Ba2Se8Ti3 in C2/m, (110) facet, 19.8 Å thick by HSE06 → theoretical energy gap 1.48 eV